Relaxed structures from a DFT study of the reaction Ca-O + H2 → Ca-H + H-O of one molecule with one Ca-O bond in amorphous CaMgSi2O6

They can include metastable forms, forms that only their symmetry keeps from distorting, and reference structures, such as a clean host or a free molecule. Many lattices were held, and may come from another functional. Learned potentials proposed many of the starting structures, and made any amorphous part.

A cell of the film after the reaction (11 Ca, 2 H, 11 Mg, 66 O and 22 Si atoms), relaxed in r2SCAN+rVV10:
112
Lattice="11.6196 -0.3585 -0.2594 -0.3562 11.3331 -0.1725 -0.2551 -0.1723 10.9692" pbc="T T T"
Mg 7.977 2.235 -0.18
O 8.676 7.307 -0.205
Si 3.264 5.094 -0.055
Mg 4.077 7.879 -0.066
O 10.842 8.994 -0.12
O 0.405 1.989 -0.041
O 11.115 6.445 0.123
Si 7.465 10.421 0.155
Ca 4.462 0.447 0.423
H 6.135 1.98 0.377
O 2.372 6.329 0.4
Si 10.14 7.704 0.536
O 2.652 9.211 0.517
O 6.012 10.727 0.73
Ca 10.72 -0.28 0.776
Si 1.649 2.632 0.795
O 4.543 4.979 0.941
O 2.512 1.408 1.328
O 8.458 9.891 1.299
O 8.885 4.756 1.442
Mg 0.864 6.281 1.669
O 8.206 2.208 1.926
O 1.084 3.755 1.856
O 9.85 7.623 2.133
O 4.164 7.99 2.08
Si 2.673 8.81 2.096
Mg 6.861 0.832 2.3
Si 8.125 3.743 2.448
Si 5.011 4.57 2.426
O 6.5 4.067 2.453
O 1.51 7.833 2.635
O 4.977 0.965 2.738
Mg 8.238 8.606 2.676
O 6.696 7.575 2.811
Mg 2.188 0.407 2.985
O 0.255 0.458 2.99
O 3.999 3.455 3.008
Mg 9.589 5.84 3.018
O 2.763 10.076 3.089
O -0.135 5.527 3.239
Si 5.201 7.394 3.213
Si 0.345 3.99 3.308
O 10.937 2.453 3.367
O 4.831 5.813 3.487
O 6.724 11.017 3.746
Si 4.459 2.088 3.774
Si 11.138 0.91 3.932
O 8.661 4.234 3.897
O 9.635 0.355 4.098
O 3.137 1.379 4.421
Ca 4.526 10.628 4.413
O 1.488 3.924 4.476
O 8.529 9.278 4.539
O 4.721 8.163 4.599
Si 8.064 10.892 4.621
Ca 0.543 7.816 4.684
O 9.825 6.901 4.812
O 5.55 2.439 4.909
Si 9.558 8.35 5.491
O 0.374 1.251 5.559
O 10.953 9.107 5.63
Ca 5.626 4.623 5.746
Mg 2.088 2.115 5.845
O 1.795 6.36 5.844
Si 1.432 4.815 5.855
Ca 9.096 4.79 5.982
O 7.243 6.178 6.014
Mg 6.682 1.488 6.243
Si 4.628 7.886 6.222
O 8.132 0.114 6.266
O -0.08 4.609 6.494
O 3.351 8.85 6.609
O 5.136 0.259 6.724
O 2.487 3.939 6.729
O 7.556 3.29 6.799
O 4.452 6.396 6.766
O 6.05 8.489 6.795
O 8.693 8.27 6.909
Si 7.286 7.415 6.995
Ca 0.08 11.139 7.219
O 2.632 1.007 7.461
Mg 2.779 6.147 7.842
Si 4.076 0.378 7.912
O 5.324 3.794 7.909
O 9.958 5.023 8.129
Si 2.721 9.083 8.136
Si -0.178 4.86 8.161
O 1.158 9.368 8.184
Si 6.837 3.234 8.255
Ca 8.399 -0.248 8.425
O 7.142 6.848 8.534
O 10.565 0.515 8.561
Ca 3.194 3.084 8.607
O 0.989 5.853 8.624
O 6.921 1.641 8.661
O 3.56 10.371 8.679
O 0.093 3.342 8.796
O 3.072 7.787 9.025
H 5.594 1.476 9.127
O 4.543 1.354 9.181
Mg 5.605 5.373 9.266
Si 10.789 1.9 9.369
O 3.651 5.161 9.453
O 7.159 4.106 9.591
O 7.118 9.216 9.803
O 9.494 2.591 9.989
Si 7.069 7.597 10
Ca 0.74 7.868 9.981
Ca 9.186 4.844 10.252
O 5.662 7.034 10.526
O 8.369 0.167 10.658
O 2.306 3.427 10.782

A cell of the film with the gas or its products, at a minimum along the reaction's path (11 Ca, 2 H, 11 Mg, 66 O and 22 Si atoms), relaxed in r2SCAN+rVV10:
112
Lattice="10.9165 -0.1221 -0.0619 -0.1246 11.3665 -0.1936 -0.0607 -0.1931 11.0046" pbc="T T T"
O 2.157 4.813 -0.07
O 2.098 9.862 -0.003
Mg 10.415 2.574 0.059
Mg 2.409 7.931 0.265
O 8.175 8.527 0.292
O 9.073 5.916 0.381
Ca 9.771 10.298 0.508
O 9.15 1.196 0.653
O 3.709 0.636 0.927
Si 7.565 1.122 0.937
O 4.592 3.709 1.047
Ca 2.544 2.757 1.088
Si 8.487 7.177 1.152
Ca 5.897 8.578 1.179
Si 2.491 10.877 1.184
O 6.931 2.515 1.439
O 4.061 7.066 1.432
Ca 0.225 5.826 1.563
O 10.765 3.457 1.848
O 1.224 0.256 1.932
O 7.203 -0.064 1.975
O 7.173 6.941 2.027
O 1.631 7.546 2.002
Si 5.692 3.316 2.105
O 9.766 7.45 2.207
O 3.127 10.103 2.461
Si 2.973 6.866 2.637
O 9.784 10.014 2.847
Ca 5.131 -0.052 2.944
O 6.405 4.541 2.918
O 2.619 5.369 3.074
O 2.092 2.29 3.314
O 5.036 2.326 3.286
Si 10.254 3.036 3.324
Si 9.928 8.531 3.412
O 5.831 8.918 3.401
Si 1.176 0.971 3.452
O 10.511 1.404 3.539
O 8.642 3.222 3.539
Mg 7.024 7.11 3.915
O 3.377 7.867 3.939
Ca 8.519 0.29 4.008
Mg 1.93 9.416 3.968
Si 7.463 4.2 4.118
Mg 2.07 3.989 4.255
O 8.616 8.231 4.399
O 0.3 8.298 4.376
Si 4.731 8.588 4.52
O 1.563 -0.031 4.634
O 0.088 3.922 4.596
O 6.349 0.719 4.774
O 7.946 5.551 4.83
Si 5.514 2.112 4.883
O 6.551 3.333 5.142
O 5.469 7.315 5.339
O 4.541 9.903 5.422
O 8.085 10.364 5.834
O 4.289 1.937 5.884
Si 8.627 8.846 5.931
O 1.01 6.522 6.049
O 1.967 9.147 5.984
O 2.425 4.219 6.138
Mg 6.163 10.846 6.083
O 8.97 1.897 6.176
Si 0.722 8.188 6.223
Mg 10.629 3.261 6.398
O 10.173 8.929 6.435
Ca 2.786 11.107 6.478
Mg 8.274 5.92 6.8
O 7.781 7.84 6.812
Si 2.128 5.642 6.851
O 3.551 6.421 6.931
Si 5.106 6.805 6.859
O 6.158 5.581 7.175
Mg 3.495 2.996 7.317
Ca 9.976 0.04 7.378
Si 8.23 2.672 7.387
O 9.003 4.127 7.461
O 6.639 2.973 7.587
O 0.562 2.2 7.688
O 5.346 8.002 7.927
O 0.868 7.979 7.989
O 6.255 0.132 8.077
Si 6.032 4.306 8.297
O 1.542 5.118 8.287
O 1.043 -0.156 8.41
O 3.019 1.508 8.504
O 3.402 9.826 8.501
O 4.481 4.119 8.607
O 9.373 6.647 8.588
O 8.496 1.665 8.688
Si 1.408 1.394 8.817
O 8.428 10.527 8.923
Si 7.505 0.371 9.066
Si 10.689 7.451 9.091
Ca 7.572 8.475 9.079
Si 4.333 8.639 9.101
Mg 1.47 9.622 9.094
O 6.941 4.753 9.53
Mg 8.881 4.976 9.612
Ca 4.554 0.222 9.803
Si 1.021 5.004 9.812
O 3.527 7.409 9.76
O 10.527 8.842 9.849
O 10.578 4.035 9.95
O 5.417 9.319 10.112
H 6.402 6.374 10.222
O 0.659 6.605 10.22
H 5.956 6.994 10.282
O 1.067 1.719 10.368
O 6.753 0.689 10.489
Ca 4.272 5.263 10.698

A cell of the film after the reaction (11 Ca, 2 H, 11 Mg, 66 O and 22 Si atoms), relaxed in r2SCAN+rVV10:
112
Lattice="10.9165 -0.1221 -0.0619 -0.1246 11.3665 -0.1936 -0.0607 -0.1931 11.0046" pbc="T T T"
O 2.179 4.872 -0.076
Mg 10.461 2.593 0.031
O 2.074 9.874 -0.012
Mg 2.342 7.923 0.229
O 9.061 5.931 0.379
O 8.147 8.602 0.45
O 9.199 1.201 0.545
Ca 9.816 10.336 0.528
O 3.71 0.651 0.91
Si 7.621 1.15 0.867
O 4.646 3.763 0.945
Ca 5.768 8.457 1.008
Ca 2.601 2.824 1.058
Si 8.53 7.207 1.132
Si 2.497 10.888 1.165
O 7.018 2.585 1.304
O 4.021 7.025 1.428
Ca 0.249 5.813 1.562
O 10.741 3.472 1.827
O 1.225 0.257 1.914
O 7.283 0.042 1.987
Si 5.743 3.307 1.972
O 1.596 7.575 1.988
H 6.912 5.849 2.058
O 7.199 6.81 2.078
O 9.734 7.424 2.258
O 3.141 10.107 2.437
Si 2.923 6.865 2.618
O 6.471 4.564 2.785
O 9.824 10.021 2.844
Ca 5.19 -0.096 2.876
O 2.532 5.372 3.043
O 5.096 2.323 3.151
O 2.091 2.311 3.275
Si 10.25 3.042 3.304
O 5.834 8.814 3.333
Si 1.185 0.986 3.423
Si 9.945 8.548 3.425
O 10.515 1.414 3.504
O 8.633 3.228 3.522
O 3.349 7.852 3.921
Ca 8.535 0.322 4.025
Mg 7.036 7.222 4.037
Mg 1.936 9.439 3.96
Si 7.466 4.22 4.077
Mg 2.048 3.989 4.244
O 0.311 8.3 4.384
O 8.63 8.282 4.411
Si 4.715 8.57 4.469
O 1.571 -0.01 4.612
O 0.072 3.932 4.577
O 6.341 0.748 4.735
Si 5.488 2.131 4.781
O 7.924 5.578 4.788
O 6.467 3.4 5.031
O 5.444 7.325 5.344
O 4.541 9.924 5.313
O 4.236 1.977 5.747
O 8.054 10.382 5.832
Si 8.622 8.878 5.96
O 1.969 9.16 5.979
Mg 6.135 10.87 6.048
O 8.969 1.89 6.107
O 2.391 4.226 6.125
O 1.008 6.541 6.052
Si 0.719 8.207 6.221
Mg 10.625 3.265 6.379
O 10.174 8.972 6.428
Ca 2.789 11.118 6.456
Si 2.119 5.648 6.848
Mg 8.269 5.914 6.81
O 7.775 7.833 6.794
O 3.553 6.407 6.931
Si 5.101 6.815 6.877
Mg 3.507 2.996 7.246
O 6.174 5.606 7.199
Si 8.218 2.647 7.327
Ca 9.955 0.042 7.395
O 6.623 2.956 7.439
O 9 4.102 7.412
O 0.522 2.202 7.684
O 5.312 8.048 7.905
O 6.175 0.151 8.039
O 0.833 8.001 7.986
Si 6.049 4.254 8.255
O 1.531 5.136 8.281
O 1.012 -0.14 8.436
O 3.006 1.508 8.414
O 4.489 4.093 8.537
O 3.369 9.861 8.459
O 8.451 1.607 8.604
O 9.352 6.633 8.588
Si 1.408 1.412 8.79
O 8.338 10.445 8.841
Si 7.453 0.318 9.008
Si 10.657 7.46 9.086
Si 4.301 8.683 9.083
Mg 1.459 9.63 9.085
Ca 7.453 8.352 9.163
O 6.976 4.557 9.498
Mg 8.853 4.958 9.611
O 3.461 7.473 9.731
Ca 4.53 0.252 9.776
Si 1.03 5.028 9.811
O 10.486 8.836 9.868
O 10.583 4.062 9.953
O 5.345 9.421 10.095
O 0.64 6.625 10.214
O 1.132 1.776 10.347
H 6.161 6.849 10.434
O 6.76 0.658 10.459
Ca 4.398 5.377 10.575

A cell of the film with the gas or its products, at a minimum along the reaction's path (11 Ca, 2 H, 11 Mg, 66 O and 22 Si atoms), relaxed in r2SCAN+rVV10:
112
Lattice="11.088 0.1315 -0.0859 0.1292 11.3182 0.2728 -0.0881 0.2735 10.9862" pbc="T T T"
Ca 3.65 3.968 0.148
O 2.689 0.279 0.264
O 8.666 7.345 0.523
Ca 7.137 5.378 0.69
O 5.063 7.929 0.809
O 1.983 8.982 0.861
O 5.525 10.534 0.89
Mg 1.891 6.381 0.976
O 9.203 9.929 1.124
O 9.454 5.041 1.247
Si 10.013 6.575 1.174
O 6.698 2.747 1.26
O 1.639 4.432 1.251
Mg 4.03 0.862 1.486
O 5.087 5.064 1.708
Si 5.336 9.166 1.849
O 2.98 2.441 2.322
O 10.569 7.249 2.499
Si 2.507 8.779 2.45
O 3.906 9.598 2.509
Si 1.772 3.509 2.581
O 2.568 7.189 2.579
O 5.455 0.893 2.808
Si 6.457 2.138 2.793
O 0.293 2.692 2.788
O 6.437 8.909 2.949
Ca 10.295 9.709 2.981
Ca 9.129 3.916 3.204
Si 5.637 4.899 3.209
O 7.97 2.004 3.27
O 7.243 5.257 3.259
O 1.454 9.382 3.475
O 5.592 3.292 3.619
O 1.867 4.507 3.838
O 10.681 0.413 3.863
Si 0.171 1.772 4.185
H 10.822 5.207 4.206
Ca 1.112 6.889 4.28
Ca 3.899 1.655 4.39
O 4.938 5.767 4.414
Mg 8.67 0.94 4.695
Mg 6.921 9.412 4.724
H 10.38 5.366 4.817
O 1.585 1.763 4.944
O 8.681 10.29 4.856
O 10.041 2.577 4.977
O 3.52 10.806 5.037
O 10.723 8.588 5.069
O 3.889 8.09 5.16
Ca 1.303 10.481 5.432
Mg 2.176 3.921 5.603
Ca 7.331 5.971 5.565
O 6.824 1.305 5.684
Si 4.216 6.536 5.675
Si 9.391 9.104 5.78
Si 4.091 9.565 5.837
O 3.87 3.155 6.048
O 8.085 8.141 5.955
O 2.761 5.923 6.089
O 9.331 5.129 6.263
O 5.642 9.769 6.263
O 6.56 4.108 6.58
Si 6.923 2.562 6.722
Mg 10.05 3.367 6.766
O 5.35 6.648 6.837
O 10.061 9.838 7.146
O 1.012 3.6 7.154
O 3.08 9.57 7.161
O 8.384 2.383 7.392
Mg 6.162 11.366 7.394
Si 4.277 3.046 7.576
O 5.609 2.056 7.728
Si 9.38 5.688 7.811
O 10.681 6.621 7.996
O 7.65 10.31 7.979
Ca 6.605 8.199 8.058
O 3.028 2.079 8.235
O 7.898 6.275 8.154
Mg 6.101 5.221 8.346
Ca 2.04 5.824 8.293
Si 9.159 10.309 8.412
Si 1.542 2.811 8.464
O 4.277 4.368 8.483
O 9.701 4.344 8.726
Si 2.871 9.081 8.688
O 9.497 0.377 8.772
O 0.576 1.556 8.794
O 1.671 8.06 8.806
Mg 8.505 2.894 9.244
O 4.274 8.446 9.227
O 5.306 11.059 9.23
Mg 10.971 7.913 9.314
O 2.49 10.444 9.527
Mg 3.664 0.802 9.577
O 1.694 3.878 9.649
O 9.473 9.162 9.597
Si 10.56 1.079 9.764
O 6.821 3.707 9.847
O 5.823 6.527 9.925
O 6.998 1.079 10.341
O 7.131 9.566 10.442
O 9.852 2.263 10.544
Si 4.553 7.356 10.466
Si 6.297 10.965 10.492
O 3.204 6.472 10.598
O 4.644 2.177 10.754
Si 6.234 2.496 10.755
Ca 10.864 4.314 10.775
Si 1.84 10.651 11.042
O 0.298 11.08 10.962
O 0.001 6.754 11.071
Si 8.595 9.195 11.059

A cell of the film with the gas or its products, at a minimum along the reaction's path (11 Ca, 2 H, 11 Mg, 66 O and 22 Si atoms), relaxed in r2SCAN+rVV10:
112
Lattice="11.088 0.1315 -0.0859 0.1292 11.3182 0.2728 -0.0881 0.2735 10.9862" pbc="T T T"
Ca 3.675 3.95 0.23
O 2.717 0.249 0.338
O 8.717 7.297 0.559
Ca 7.184 5.285 0.704
O 5.092 7.908 0.851
O 1.958 8.945 0.941
O 5.531 10.51 0.921
Mg 1.894 6.376 1.019
O 9.478 4.962 1.234
Si 10.061 6.484 1.16
O 9.241 9.868 1.175
O 6.739 2.753 1.265
O 1.646 4.421 1.288
Mg 4.077 0.877 1.519
O 5.131 5.064 1.732
Si 5.323 9.153 1.888
O 3.02 2.486 2.383
O 10.694 7.048 2.504
Si 2.507 8.728 2.527
O 3.891 9.572 2.542
Si 1.746 3.49 2.614
O 2.585 7.14 2.65
O 5.529 0.906 2.817
Si 6.519 2.167 2.812
O 0.317 2.595 2.752
O 6.397 8.934 3.021
Ca 10.315 9.681 3.04
Si 5.682 4.899 3.232
H 8.137 7.882 3.222
O 8.032 2.088 3.309
Ca 9.25 4.016 3.343
O 7.287 5.246 3.281
H 8.781 7.6 3.494
O 5.621 3.295 3.636
O 1.461 9.327 3.559
O 10.704 0.359 3.884
O 1.667 4.47 3.903
Si 0.214 1.714 4.17
Ca 1.08 6.779 4.348
Ca 3.969 1.615 4.421
O 4.974 5.768 4.43
Mg 8.696 0.945 4.701
Mg 6.921 9.44 4.787
O 1.633 1.702 4.924
O 8.692 10.292 4.906
O 10.114 2.546 4.976
O 10.678 8.52 5.085
O 3.556 10.778 5.08
O 3.916 8.075 5.226
Ca 1.34 10.467 5.482
Mg 2.2 3.87 5.619
Ca 7.379 5.982 5.579
O 6.821 1.276 5.672
Si 4.25 6.513 5.704
Si 9.388 9.092 5.825
Si 4.113 9.547 5.902
O 8.064 8.168 6.05
O 3.901 3.116 6.067
O 9.45 5.132 6.143
O 2.801 5.874 6.099
O 5.66 9.758 6.337
O 6.616 4.089 6.561
Si 6.959 2.539 6.7
Mg 10.115 3.353 6.738
O 5.382 6.617 6.868
O 1.068 3.532 7.176
O 3.099 9.57 7.225
O 10.093 9.812 7.18
O 8.432 2.342 7.345
Mg 6.192 11.357 7.444
Si 4.32 3.016 7.595
O 5.665 2.043 7.74
Si 9.455 5.661 7.718
O 10.737 6.606 7.949
O 7.683 10.312 8.038
O 7.959 6.215 8.081
Ca 6.653 8.174 8.078
O 3.089 2.042 8.27
Mg 6.148 5.195 8.343
Ca 2.128 5.794 8.328
Si 9.198 10.292 8.449
Si 1.601 2.772 8.497
O 4.322 4.348 8.484
O 9.766 4.309 8.636
Si 2.904 9.054 8.748
O 9.56 0.357 8.794
O 1.712 8.023 8.849
O 0.66 1.509 8.862
Mg 8.556 2.881 9.197
Mg 10.993 7.873 9.295
O 4.311 8.413 9.267
O 5.332 11.038 9.272
Mg 3.685 0.766 9.636
O 9.505 9.134 9.629
O 2.518 10.399 9.614
O 1.752 3.853 9.672
Si 10.605 1.062 9.802
O 6.873 3.665 9.84
O 5.875 6.501 9.952
O 7.029 1.038 10.385
O 9.873 2.263 10.533
Si 4.6 7.323 10.508
O 7.161 9.531 10.495
Si 6.322 10.93 10.533
O 3.245 6.446 10.65
O 4.681 2.163 10.783
Si 6.279 2.469 10.768
Ca 10.902 4.287 10.753
O 0.023 6.693 11.038
O 0.32 11.076 11.036
Si 8.632 9.149 11.095
Si 1.857 10.622 11.124

A cell of the film after the reaction (11 Ca, 2 H, 11 Mg, 66 O and 22 Si atoms), relaxed in r2SCAN+rVV10:
112
Lattice="11.088 0.1315 -0.0859 0.1292 11.3182 0.2728 -0.0881 0.2735 10.9862" pbc="T T T"
O 2.746 0.097 0.344
O 8.61 7.309 0.494
Ca 7.131 5.287 0.706
O 5.056 7.881 0.808
Mg 1.855 6.375 0.943
O 1.944 8.832 0.943
O 5.507 10.474 0.951
O 9.105 9.9 1.119
O 6.66 2.775 1.227
O 1.683 4.406 1.224
Si 9.941 6.575 1.211
O 9.431 5.034 1.323
Mg 4.134 0.762 1.486
O 5.054 5.105 1.708
Si 5.322 9.08 1.883
O 2.971 2.221 2.164
Si 1.883 3.359 2.43
Si 2.475 8.609 2.547
O 10.415 7.263 2.563
O 3.884 9.407 2.576
O 2.443 7.002 2.691
O 5.551 0.937 2.838
Si 6.483 2.246 2.798
O 0.363 2.805 2.818
Ca 10.272 9.783 2.944
O 6.433 8.868 2.981
Si 5.612 4.969 3.211
O 7.99 2.274 3.318
O 7.205 5.345 3.296
H 2.809 5.188 3.374
Ca 9.282 4.244 3.539
O 1.422 9.25 3.543
O 5.539 3.36 3.597
O 10.818 0.426 3.699
O 2.551 4.282 3.653
Si 0.189 1.79 4.144
Ca 3.922 1.745 4.399
O 4.871 5.843 4.395
Ca 0.793 6.94 4.434
Mg 8.531 1.104 4.731
H 0.287 4.795 4.742
Mg 6.851 9.543 4.718
O 1.601 1.882 4.902
O 8.604 10.464 4.875
O 10.043 2.475 4.991
O 10.609 8.75 5.08
O 3.489 10.865 5.056
O 3.845 8.152 5.182
Ca 1.269 10.488 5.409
Mg 1.947 3.934 5.532
O 6.664 1.372 5.641
Ca 7.235 6.076 5.579
Si 4.134 6.586 5.669
Si 9.289 9.271 5.8
Si 4.041 9.62 5.868
O 2.664 5.966 6.016
O 8.003 8.285 5.967
O 3.725 3.234 6.09
O 9.224 5.13 6.181
O 5.59 9.825 6.301
O 6.488 4.155 6.576
Si 6.83 2.606 6.701
Mg 10.019 3.397 6.706
O 5.252 6.676 6.85
O 0.931 3.511 7.204
O 3.026 9.605 7.194
O 9.995 9.962 7.165
O 8.317 2.358 7.31
Mg 6.083 11.421 7.431
Si 4.188 3.068 7.591
O 5.536 2.088 7.722
Si 9.296 5.671 7.742
O 10.604 6.598 7.959
O 7.6 10.414 8.036
O 7.832 6.304 8.085
Ca 6.552 8.251 8.052
Ca 1.947 5.777 8.218
O 2.99 2.07 8.281
Mg 6.053 5.228 8.33
Si 1.492 2.771 8.518
O 4.223 4.374 8.529
Si 9.113 10.378 8.461
O 9.615 4.328 8.671
Si 2.811 9.034 8.697
O 1.62 7.992 8.77
O 9.486 0.409 8.884
O 0.637 1.473 8.962
Mg 8.506 2.799 9.195
O 4.232 8.423 9.229
Mg 10.904 7.875 9.302
O 5.23 11.048 9.271
Mg 3.571 0.758 9.61
O 9.422 9.168 9.591
O 2.38 10.344 9.59
O 1.634 3.888 9.661
O 6.817 3.638 9.799
Si 10.573 1.05 9.902
O 5.794 6.478 9.931
O 6.97 1.02 10.371
O 7.055 9.515 10.423
Si 4.534 7.326 10.46
Si 6.236 10.927 10.52
O 9.846 2.277 10.598
O 3.172 6.47 10.596
O 4.629 2.124 10.738
Si 6.218 2.457 10.738
Ca 10.794 4.339 10.79
Ca 3.601 4.248 10.998
O 11.031 6.893 11.027
Si 8.523 9.161 11.046
Si 1.819 10.529 11.143
O 0.287 11.047 11.132

A cell of the film with the gas or its products, at a minimum along the reaction's path (11 Ca, 2 H, 11 Mg, 66 O and 22 Si atoms), relaxed in r2SCAN+rVV10:
112
Lattice="11.088 0.1315 -0.0859 0.1292 11.3182 0.2728 -0.0881 0.2735 10.9862" pbc="T T T"
Ca 3.649 3.957 0.116
O 2.761 0.288 0.23
Si 8.826 8.809 0.236
O 0.073 6.493 0.377
Ca 7.061 5.342 0.668
O 8.633 7.248 0.698
O 2.041 8.959 0.688
O 5.071 7.897 0.82
O 5.467 10.52 0.945
O 9.294 4.805 0.952
O 1.646 4.352 1.242
Mg 1.903 6.318 1.17
O 6.726 2.799 1.302
Si 9.889 6.301 1.284
O 9.637 9.618 1.278
Mg 4.076 0.862 1.508
O 5.002 5.045 1.719
Si 5.258 9.127 1.888
H 7.875 0.167 2.164
H 8.149 10.777 2.235
Ca 10.581 11.307 2.174
O 3.017 2.409 2.364
Si 2.267 8.962 2.366
O 3.804 9.48 2.515
Si 1.768 3.432 2.574
O 0.329 2.524 2.735
O 5.527 0.933 2.825
Si 6.505 2.203 2.846
O 10.218 6.274 2.842
O 2.025 7.428 2.757
O 6.365 8.917 2.986
O 1.313 10.076 2.982
Ca 9.215 4.131 3.205
Si 5.607 4.912 3.204
O 7.202 5.293 3.216
O 8.028 2.115 3.337
O 5.598 3.319 3.659
O 1.727 4.451 3.829
O 10.606 0.584 4.106
Si 0.21 1.911 4.31
Ca 3.956 1.613 4.431
O 4.87 5.768 4.379
Ca 0.715 6.601 4.425
Mg 6.98 9.44 4.71
Mg 8.663 1.025 4.811
O 1.653 1.884 4.991
O 10.129 2.88 4.97
O 10.821 8.668 5
O 8.652 10.412 5.042
O 3.491 10.774 4.986
O 3.914 8.095 5.152
Ca 1.224 10.346 5.221
Ca 7.422 5.995 5.523
Mg 2.249 3.914 5.578
O 6.784 1.319 5.699
Si 4.2 6.544 5.654
Si 9.444 9.126 5.69
O 8.155 8.113 5.789
Si 4.104 9.571 5.812
O 3.952 3.169 6.053
O 2.754 5.913 6.082
O 9.526 5.334 6.254
O 5.654 9.794 6.256
O 6.666 4.123 6.606
Si 6.949 2.561 6.739
Mg 10.097 3.498 6.78
O 5.355 6.616 6.806
O 3.109 9.551 7.139
O 1.094 3.679 7.154
O 10.062 9.621 7.191
O 8.438 2.325 7.354
Mg 6.261 11.317 7.439
Si 4.316 3.045 7.588
O 5.657 2.071 7.779
Si 9.433 5.744 7.847
Ca 6.547 8.159 8.021
O 7.932 6.309 8.149
O 7.658 10.159 8.09
O 3.071 2.054 8.215
Mg 6.121 5.224 8.324
Ca 2.048 5.827 8.281
O 10.756 6.554 8.288
Si 1.592 2.804 8.412
O 4.297 4.363 8.498
Si 9.19 10.115 8.45
O 0.557 1.57 8.63
O 9.678 4.305 8.654
Si 2.878 9.097 8.66
O 1.682 8.082 8.823
O 9.686 11.544 8.994
Mg 8.499 2.892 9.221
O 4.262 8.454 9.245
O 5.432 11.037 9.309
O 2.527 10.511 9.439
Mg 3.775 0.812 9.567
Si 10.598 1.055 9.606
O 1.729 3.811 9.647
Mg 11.088 7.881 9.566
O 9.513 9.043 9.704
O 6.838 3.701 9.857
O 5.763 6.509 9.903
O 7.047 1.089 10.469
O 9.875 2.176 10.479
Si 4.512 7.353 10.479
Si 6.359 10.964 10.623
Ca 10.884 4.306 10.666
O 3.153 6.49 10.677
O 7.3 9.658 10.735
O 4.685 2.188 10.779
Si 6.269 2.517 10.808
O 0.382 11.183 10.945
Si 1.921 10.676 10.964

A cell of the film with the gas or its products, at a minimum along the reaction's path (11 Ca, 2 H, 11 Mg, 66 O and 22 Si atoms), relaxed in r2SCAN+rVV10:
112
Lattice="11.088 0.1315 -0.0859 0.1292 11.3182 0.2728 -0.0881 0.2735 10.9862" pbc="T T T"
O 2.667 0.345 0.178
Ca 3.558 3.871 0.167
Si 8.736 8.992 0.385
O 0.091 6.742 0.615
O 1.941 9.023 0.608
Ca 7.018 5.47 0.71
O 9.232 5.016 0.782
O 4.936 7.863 0.835
O 5.338 10.502 0.851
O 8.659 7.473 0.979
H 9.744 2.448 1.197
O 1.544 4.309 1.301
Mg 1.874 6.263 1.251
O 9.278 10.087 1.346
O 6.824 2.684 1.393
Si 9.881 6.392 1.375
Mg 4.011 0.818 1.518
Ca 10.441 0.385 1.671
O 4.951 4.979 1.722
Si 5.141 9.147 1.84
Si 2.144 9.037 2.286
O 3.044 2.403 2.381
O 3.69 9.546 2.447
Si 1.788 3.405 2.627
O 5.485 0.817 2.81
Ca 9.186 3.811 2.811
O 1.943 7.514 2.755
Si 6.483 2.061 2.909
O 0.444 2.444 2.9
O 10.167 6.092 2.924
O 6.278 8.968 2.906
O 1.205 10.187 2.869
Si 5.585 4.807 3.194
O 7.179 5.185 3.164
O 7.938 1.955 3.571
O 5.56 3.225 3.657
O 1.817 4.416 3.896
O 10.467 0.56 4.124
Si 0.221 1.823 4.415
O 4.87 5.652 4.408
Ca 0.679 6.554 4.416
Ca 3.985 1.552 4.515
Mg 6.941 9.442 4.603
H 9.502 10.772 4.616
O 3.564 10.7 4.94
O 10.161 2.88 5.029
O 10.875 8.681 5.006
O 1.61 1.552 5.135
O 4.06 8.056 5.071
Ca 1.314 10.409 5.108
Mg 8.741 1.287 5.185
O 8.796 10.39 5.221
Ca 7.523 5.887 5.42
O 8.103 8.032 5.377
O 6.17 1.278 5.638
Mg 2.467 4.142 5.632
Si 4.29 6.54 5.661
Si 9.455 8.832 5.704
Si 4.164 9.51 5.782
O 4.008 3.176 6.134
O 2.827 6.014 6.163
O 9.754 5.675 6.321
O 5.71 9.72 6.258
Si 6.671 2.485 6.601
Mg 10.386 3.826 6.64
O 6.735 4.083 6.61
O 5.45 6.591 6.801
O 8.167 1.938 7.022
O 1.257 3.817 7.145
O 3.127 9.452 7.078
O 9.758 8.835 7.32
Mg 6.232 11.257 7.441
Si 4.286 3.085 7.695
O 5.64 2.162 7.921
Si 9.428 5.785 7.948
Ca 6.441 8.158 8.147
O 7.669 10.154 8.126
O 7.922 6.353 8.177
O 0.574 1.578 8.315
O 3.074 2.087 8.288
Mg 6.125 5.233 8.336
O 10.112 11.193 8.326
Si 1.588 2.822 8.389
O 9.512 4.178 8.383
Ca 2.016 5.844 8.415
Si 9.191 9.873 8.418
O 4.247 4.431 8.558
Si 2.82 9.091 8.612
Mg 8.265 2.782 8.826
O 10.705 6.348 8.767
O 1.571 8.135 8.781
Si 10.578 0.914 9.136
O 4.166 8.398 9.236
O 5.399 11.005 9.251
O 2.554 10.533 9.37
Mg 3.801 0.824 9.599
O 1.582 3.73 9.699
Mg 11.085 7.92 9.75
O 9.617 1.922 9.854
O 6.866 3.678 9.91
O 5.71 6.529 9.913
O 9.515 9.148 9.887
O 6.999 1.026 10.465
Si 4.417 7.319 10.485
Ca 10.586 4.051 10.604
Si 6.306 10.929 10.586
O 3.067 6.439 10.678
O 7.179 9.572 10.706
O 0.324 11.221 10.685
O 4.713 2.194 10.842
Si 6.32 2.489 10.875
Si 1.856 10.73 10.855
